Relaxed structures from a DFT study of atomic Cl adsorbed on Ni-terminated δ-Ni2Si(100) (axes b < a < c) precovered with 22.9 Ni per nm²

They can include metastable forms and reference structures, such as a clean host or a free molecule. Learned potentials proposed many of the starting structures, and made any amorphous part.

A slab (ClNi72Si24, net moment 10.6 μB), relaxed in rev-vdW-DF2 with the first 32 atoms held:
97
Lattice="10.2355 0 0 -0.551 10.2207 0 0 0 25" pbc="T T F"
Ni 0.311 1.679 6
Ni 7.85 4.234 6
Ni 5.154 6.789 6
Ni 2.457 9.344 6
Ni 4.737 0.949 6.646
Ni 2.041 3.504 6.646
Ni 9.58 6.059 6.646
Ni 6.883 8.614 6.646
Si 9.008 0.055 6.872
Si 6.311 2.61 6.872
Si 3.615 5.165 6.872
Si 0.918 7.72 6.872
Si 2.542 1.332 7.232
Si -0.155 3.887 7.232
Si 7.384 6.443 7.232
Si 4.687 8.998 7.232
Ni 8.507 2.226 7.459
Ni 5.81 4.782 7.459
Ni 3.114 7.337 7.459
Ni 0.417 9.892 7.459
Ni 6.777 0.401 8.104
Ni 4.081 2.956 8.104
Ni 1.384 5.511 8.104
Ni 8.923 8.067 8.104
Ni 0.762 2.154 8.508
Ni 8.3 4.709 8.508
Ni 5.604 7.264 8.508
Ni 2.907 9.819 8.508
Ni 9.268 0.329 9.154
Ni 6.571 2.884 9.154
Ni 3.874 5.439 9.154
Ni 1.178 7.994 9.154
Si 4.98 1.21 9.359
Si 2.286 3.757 9.361
Si 9.82 6.317 9.361
Si 7.13 8.871 9.359
Si 8.765 2.499 9.736
Si 6.066 5.058 9.749
Si 3.376 7.614 9.717
Si 0.679 10.162 9.749
Ni 2.786 1.586 10.033
Ni 0.095 4.151 10.015
Ni 7.624 6.7 10.033
Ni 4.941 9.265 10.011
Ni 4.523 3.422 10.543
Ni 9.364 8.533 10.543
Ni 7.224 0.873 10.553
Ni 1.837 5.989 10.552
Ni 0.329 1.712 10.981
Ni 7.882 4.254 10.981
Ni 5.147 6.837 10.988
Ni 2.505 9.34 10.988
Ni 4.722 0.945 11.641
Ni 2.033 3.489 11.641
Ni 9.565 6.05 11.641
Ni 6.88 8.599 11.641
Si 9.012 0.056 11.875
Si 6.312 2.614 11.875
Si 3.609 5.177 11.852
Si 0.93 7.715 11.852
Ni 5.844 4.83 12.319
Ni 0.463 9.928 12.319
Ni 8.527 2.247 12.363
Si -0.119 3.926 12.41
Si 4.726 9.038 12.397
Si 2.603 1.395 12.468
Si 7.443 6.507 12.468
Ni 3.134 7.358 12.478
Ni 6.859 0.488 12.964
Ni 4.188 3.08 12.96
Ni 1.456 5.588 12.976
Ni 9.041 8.181 12.96
Ni 0.585 1.963 13.493
Ni 8.119 4.522 13.493
Ni 5.432 7.09 13.503
Ni 2.742 9.638 13.503
Ni 9.197 0.258 14.128
Ni 6.504 2.809 14.128
Ni 3.779 5.38 14.079
Ni 1.124 7.896 14.079
Ni 4.894 1.142 14.288
Ni 2.212 3.662 14.283
Ni 9.728 6.239 14.283
Ni 7.067 8.781 14.288
Ni 0.018 4.069 14.714
Ni 4.872 9.193 14.699
Ni 2.704 1.5 14.778
Ni 8.698 2.429 14.815
Ni 5.978 4.983 14.773
Ni 7.543 6.614 14.778
Ni 0.609 10.071 14.773
Ni 3.316 7.551 14.983
Ni 7.07 0.71 15.282
Ni 4.372 3.285 15.284
Ni 9.235 8.376 15.284
Ni 1.641 5.783 15.35
Cl 2.671 6.869 16.968

A slab (ClNi72Si24, net moment 10.6 μB), relaxed in rev-vdW-DF2 with the first 32 atoms held:
97
Lattice="10.2355 0 0 -0.551 10.2207 0 0 0 25" pbc="T T F"
Ni 0.311 1.679 6
Ni 7.85 4.234 6
Ni 5.154 6.789 6
Ni 2.457 9.344 6
Ni 4.737 0.949 6.646
Ni 2.041 3.504 6.646
Ni 9.58 6.059 6.646
Ni 6.883 8.614 6.646
Si 9.008 0.055 6.872
Si 6.311 2.61 6.872
Si 3.615 5.165 6.872
Si 0.918 7.72 6.872
Si 2.542 1.332 7.232
Si -0.155 3.887 7.232
Si 7.384 6.443 7.232
Si 4.687 8.998 7.232
Ni 8.507 2.226 7.459
Ni 5.81 4.782 7.459
Ni 3.114 7.337 7.459
Ni 0.417 9.892 7.459
Ni 6.777 0.401 8.104
Ni 4.081 2.956 8.104
Ni 1.384 5.511 8.104
Ni 8.923 8.067 8.104
Ni 0.762 2.154 8.508
Ni 8.3 4.709 8.508
Ni 5.604 7.264 8.508
Ni 2.907 9.819 8.508
Ni 9.268 0.329 9.154
Ni 6.571 2.884 9.154
Ni 3.874 5.439 9.154
Ni 1.178 7.994 9.154
Si 4.984 1.205 9.356
Si 2.283 3.764 9.356
Si 9.824 6.312 9.358
Si 7.122 8.872 9.358
Si 6.069 5.054 9.737
Si 0.679 10.169 9.718
Si 8.769 2.496 9.751
Si 3.369 7.613 9.751
Ni 2.795 1.599 10.008
Ni 0.089 4.141 10.031
Ni 7.635 6.707 10.013
Ni 4.928 9.255 10.031
Ni 7.219 0.868 10.542
Ni 1.826 5.977 10.542
Ni 4.528 3.428 10.551
Ni 9.376 8.545 10.552
Ni 0.362 1.676 10.986
Ni 7.869 4.269 10.979
Ni 5.188 6.81 10.979
Ni 2.451 9.394 10.986
Ni 4.735 0.935 11.639
Ni 2.027 3.501 11.639
Ni 9.573 6.046 11.639
Ni 6.87 8.607 11.638
Si 9.021 0.051 11.846
Si 0.914 7.733 11.846
Si 6.317 2.612 11.869
Si 3.617 5.17 11.868
Ni 8.555 2.265 12.314
Ni 3.15 7.387 12.313
Si 2.583 1.376 12.393
Ni 5.832 4.805 12.357
Si 7.423 6.484 12.406
Si -0.091 3.952 12.462
Si 4.749 9.065 12.462
Ni 0.439 9.915 12.472
Ni 6.897 0.517 12.957
Ni 4.167 3.047 12.961
Ni 1.494 5.637 12.957
Ni 8.998 8.146 12.974
Ni 0.6 1.976 13.5
Ni 8.127 4.522 13.49
Ni 5.426 7.081 13.49
Ni 2.738 9.648 13.5
Ni 9.216 0.234 14.073
Ni 6.503 2.815 14.121
Ni 3.809 5.368 14.121
Ni 1.086 7.937 14.073
Ni 4.923 1.119 14.282
Ni 2.201 3.698 14.282
Ni 9.753 6.22 14.277
Ni 7.034 8.796 14.277
Ni 2.727 1.528 14.696
Ni 7.559 6.627 14.709
Ni 8.702 2.408 14.768
Ni 0.011 4.058 14.771
Ni 6.004 4.986 14.809
Ni 3.285 7.541 14.768
Ni 4.849 9.172 14.772
Ni 0.62 10.107 14.977
Ni 7.091 0.712 15.278
Ni 4.377 3.269 15.277
Ni 1.678 5.842 15.278
Ni 9.183 8.341 15.346
Cl -0.022 9.425 16.964

A slab (ClNi72Si24, net moment 10.2 μB), relaxed in rev-vdW-DF2 with the first 32 atoms held:
97
Lattice="10.2355 0 0 -0.551 10.2207 0 0 0 25" pbc="T T F"
Ni 0.311 1.679 6
Ni 7.85 4.234 6
Ni 5.154 6.789 6
Ni 2.457 9.344 6
Ni 4.737 0.949 6.646
Ni 2.041 3.504 6.646
Ni 9.58 6.059 6.646
Ni 6.883 8.614 6.646
Si 9.008 0.055 6.872
Si 6.311 2.61 6.872
Si 3.615 5.165 6.872
Si 0.918 7.72 6.872
Si 2.542 1.332 7.232
Si -0.155 3.887 7.232
Si 7.384 6.443 7.232
Si 4.687 8.998 7.232
Ni 8.507 2.226 7.459
Ni 5.81 4.782 7.459
Ni 3.114 7.337 7.459
Ni 0.417 9.892 7.459
Ni 6.777 0.401 8.104
Ni 4.081 2.956 8.104
Ni 1.384 5.511 8.104
Ni 8.923 8.067 8.104
Ni 0.762 2.154 8.508
Ni 8.3 4.709 8.508
Ni 5.604 7.264 8.508
Ni 2.907 9.819 8.508
Ni 9.268 0.329 9.154
Ni 6.571 2.884 9.154
Ni 3.874 5.439 9.154
Ni 1.178 7.994 9.154
Si 2.279 3.756 9.343
Si 4.982 1.206 9.364
Si 9.823 6.317 9.365
Si 7.131 8.876 9.371
Si 8.76 2.498 9.747
Si 6.071 5.056 9.739
Si 3.373 7.612 9.739
Si 0.675 10.159 9.747
Ni 2.787 1.586 10.025
Ni 0.085 4.145 10.026
Ni 7.636 6.707 10.019
Ni 4.939 9.264 10.018
Ni 4.541 3.405 10.535
Ni 1.808 5.994 10.535
Ni 7.223 0.869 10.563
Ni 9.366 8.537 10.562
Ni 0.335 1.703 10.97
Ni 7.867 4.272 10.982
Ni 5.194 6.834 10.966
Ni 2.495 9.364 10.982
Ni 4.724 0.944 11.65
Ni 2.026 3.488 11.608
Ni 9.575 6.044 11.651
Ni 6.881 8.611 11.657
Si 3.613 5.163 11.766
Si 9.013 0.059 11.907
Si 6.314 2.617 11.905
Si 0.926 7.723 11.903
Ni 8.537 2.268 12.322
Ni 5.833 4.831 12.339
Ni 3.16 7.362 12.34
Ni 0.457 9.924 12.323
Si 7.446 6.495 12.429
Si 4.736 9.062 12.426
Si 2.597 1.401 12.471
Si -0.088 3.946 12.474
Ni 6.865 0.516 12.989
Ni 4.201 3.069 12.961
Ni 1.49 5.639 12.961
Ni 9.035 8.16 12.989
Ni 0.545 1.925 13.48
Ni 8.12 4.518 13.497
Ni 5.452 7.105 13.474
Ni 2.726 9.629 13.497
Ni 3.806 5.368 13.969
Ni 2.16 3.631 14.106
Ni 9.181 0.237 14.164
Ni 6.447 2.836 14.165
Ni 1.135 7.869 14.163
Ni 4.862 1.164 14.329
Ni 9.787 6.195 14.328
Ni 7.05 8.788 14.323
Ni 7.578 6.614 14.728
Ni 4.851 9.201 14.725
Ni 2.668 1.502 14.78
Ni 8.658 2.415 14.777
Ni 0.007 4.022 14.784
Ni 5.975 5.012 14.79
Ni 3.333 7.516 14.791
Ni 0.596 10.053 14.778
Ni 7.04 0.73 15.304
Ni 9.238 8.345 15.305
Ni 4.236 3.394 15.367
Ni 1.809 5.691 15.367
Cl 3.108 4.63 16.87

A slab (ClNi72Si24, net moment 10.4 μB), relaxed in rev-vdW-DF2 with the first 32 atoms held:
97
Lattice="10.2355 0 0 -0.551 10.2207 0 0 0 25" pbc="T T F"
Ni 0.311 1.679 6
Ni 7.85 4.234 6
Ni 5.154 6.789 6
Ni 2.457 9.344 6
Ni 4.737 0.949 6.646
Ni 2.041 3.504 6.646
Ni 9.58 6.059 6.646
Ni 6.883 8.614 6.646
Si 9.008 0.055 6.872
Si 6.311 2.61 6.872
Si 3.615 5.165 6.872
Si 0.918 7.72 6.872
Si 2.542 1.332 7.232
Si -0.155 3.887 7.232
Si 7.384 6.443 7.232
Si 4.687 8.998 7.232
Ni 8.507 2.226 7.459
Ni 5.81 4.782 7.459
Ni 3.114 7.337 7.459
Ni 0.417 9.892 7.459
Ni 6.777 0.401 8.104
Ni 4.081 2.956 8.104
Ni 1.384 5.511 8.104
Ni 8.923 8.067 8.104
Ni 0.762 2.154 8.508
Ni 8.3 4.709 8.508
Ni 5.604 7.264 8.508
Ni 2.907 9.819 8.508
Ni 9.268 0.329 9.154
Ni 6.571 2.884 9.154
Ni 3.874 5.439 9.154
Ni 1.178 7.994 9.154
Si 4.983 1.202 9.36
Si 2.284 3.758 9.353
Si 9.82 6.316 9.353
Si 7.122 8.873 9.361
Si 8.765 2.499 9.742
Si 6.066 5.059 9.743
Si 3.377 7.615 9.73
Si 0.68 10.162 9.743
Ni 2.793 1.589 10.023
Ni 0.092 4.148 10.016
Ni 7.627 6.707 10.023
Ni 4.932 9.256 10.045
Ni 7.222 0.87 10.544
Ni 4.527 3.425 10.544
Ni 1.834 5.986 10.54
Ni 9.367 8.537 10.544
Ni 0.344 1.705 10.977
Ni 7.874 4.268 10.977
Ni 5.161 6.821 10.988
Ni 2.488 9.354 10.987
Ni 4.73 0.93 11.641
Ni 2.031 3.492 11.633
Ni 9.569 6.049 11.633
Ni 6.864 8.605 11.641
Si 3.611 5.175 11.848
Si 0.928 7.717 11.848
Si 9.014 0.056 11.863
Si 6.313 2.616 11.864
Ni 8.542 2.263 12.326
Ni 5.836 4.821 12.339
Ni 0.455 9.92 12.339
Si 2.598 1.384 12.432
Si -0.105 3.94 12.426
Si 7.432 6.501 12.432
Ni 3.148 7.373 12.425
Si 4.756 9.071 12.522
Ni 6.887 0.517 12.953
Ni 4.177 3.062 12.951
Ni 1.475 5.608 12.95
Ni 9.023 8.168 12.952
Ni 0.598 1.973 13.488
Ni 8.129 4.536 13.488
Ni 5.433 7.092 13.503
Ni 2.744 9.639 13.503
Ni 9.214 0.264 14.116
Ni 6.509 2.827 14.117
Ni 3.795 5.373 14.085
Ni 1.116 7.912 14.085
Ni 4.924 1.126 14.237
Ni 7.05 8.81 14.237
Ni 2.212 3.678 14.286
Ni 9.744 6.239 14.287
Ni 2.731 1.515 14.734
Ni 0.02 4.072 14.736
Ni 7.556 6.641 14.734
Ni 8.71 2.441 14.777
Ni 5.997 4.998 14.788
Ni 0.623 10.091 14.788
Ni 3.295 7.529 14.91
Ni 4.906 9.228 14.932
Ni 7.115 0.758 15.281
Ni 4.389 3.278 15.264
Ni 1.668 5.811 15.267
Ni 9.227 8.392 15.264
Cl 4.059 8.338 16.767

A slab (ClNi72Si24, net moment 10.7 μB), relaxed in rev-vdW-DF2 with the first 32 atoms held:
97
Lattice="10.2355 0 0 -0.551 10.2207 0 0 0 25" pbc="T T F"
Ni 0.311 1.679 6
Ni 7.85 4.234 6
Ni 5.154 6.789 6
Ni 2.457 9.344 6
Ni 4.737 0.949 6.646
Ni 2.041 3.504 6.646
Ni 9.58 6.059 6.646
Ni 6.883 8.614 6.646
Si 9.008 0.055 6.872
Si 6.311 2.61 6.872
Si 3.615 5.165 6.872
Si 0.918 7.72 6.872
Si 2.542 1.332 7.232
Si -0.155 3.887 7.232
Si 7.384 6.443 7.232
Si 4.687 8.998 7.232
Ni 8.507 2.226 7.459
Ni 5.81 4.782 7.459
Ni 3.114 7.337 7.459
Ni 0.417 9.892 7.459
Ni 6.777 0.401 8.104
Ni 4.081 2.956 8.104
Ni 1.384 5.511 8.104
Ni 8.923 8.067 8.104
Ni 0.762 2.154 8.508
Ni 8.3 4.709 8.508
Ni 5.604 7.264 8.508
Ni 2.907 9.819 8.508
Ni 9.268 0.329 9.154
Ni 6.571 2.884 9.154
Ni 3.874 5.439 9.154
Ni 1.178 7.994 9.154
Si 4.99 1.193 9.379
Si 2.28 3.769 9.371
Si 9.832 6.313 9.371
Si 7.113 8.88 9.379
Si 6.073 5.051 9.715
Si 0.672 10.169 9.716
Si 8.77 2.504 9.755
Si 3.374 7.611 9.762
Ni 2.805 1.607 10.002
Ni 7.644 6.72 10.002
Ni 0.086 4.141 10.059
Ni 4.913 9.236 10.076
Ni 7.217 0.866 10.524
Ni 1.827 5.979 10.546
Ni 4.527 3.437 10.562
Ni 9.379 8.539 10.562
Ni 0.387 1.682 10.975
Ni 7.849 4.31 10.975
Ni 5.236 6.768 10.967
Ni 2.432 9.425 10.967
Ni 4.75 0.89 11.66
Ni 2.031 3.509 11.655
Ni 9.585 6.05 11.655
Ni 6.824 8.623 11.66
Si 9.01 0.059 11.856
Si 6.316 2.612 11.856
Si 3.629 5.182 11.894
Si 0.934 7.736 11.894
Ni 8.592 2.316 12.232
Ni 3.217 7.446 12.21
Si 2.579 1.357 12.385
Ni 5.824 4.78 12.406
Si 7.407 6.481 12.385
Ni 0.415 9.906 12.406
Si -0.053 3.994 12.541
Si 4.815 9.133 12.769
Ni 6.976 0.611 12.965
Ni 4.153 3.001 12.971
Ni 1.551 5.687 12.975
Ni 8.964 8.141 12.971
Ni 0.576 1.955 13.492
Ni 8.112 4.513 13.492
Ni 5.398 7.036 13.494
Ni 2.691 9.601 13.494
Ni 9.191 0.212 14.119
Ni 6.458 2.801 14.119
Ni 4.925 1.018 14.216
Ni 3.811 5.298 14.159
Ni 1.04 7.924 14.159
Ni 6.942 8.805 14.215
Ni 2.163 3.669 14.286
Ni 9.737 6.19 14.286
Ni 2.727 1.494 14.687
Ni 8.646 2.374 14.701
Ni 7.535 6.636 14.687
Ni 3.25 7.48 14.665
Ni -0.029 4.02 14.839
Ni 6.006 4.966 14.858
Ni 0.591 10.097 14.858
Ni 4.77 9.086 15.155
Ni 4.365 3.209 15.28
Ni 1.663 5.806 15.305
Ni 9.16 8.364 15.28
Ni 7.066 0.705 15.37
Cl 5.559 9.909 17.077
